Simulation summary

Task: estimate the ωB97X-D3(BJ) result for gaseous SeO2(OH)⁺ (singlet, cation of: hydroxodioxoselenium).
Answer: Hirshfeld charge on Se 1.01 e, algebraically smallest Hirshfeld (stockholder) charge on one oxygen atom bound solely to the central selenium -0.11 e, highest net Hirshfeld charge among O atoms bonded only to the central Se -0.09 e and charge on the hydroxy group from Hirshfeld population analysis 0.20 e

Task: estimate the ωB97X-D3(BJ) result for gaseous SeMe (name: methylselenium).
Answer: Hirshfeld charge on Se -0.02 e, total Hirshfeld charge of the methyl group 0.02 e, Hirshfeld spin population ρ_spin(Se) 0.93 and Hirshfeld spin population ρs(CH₃) 0.07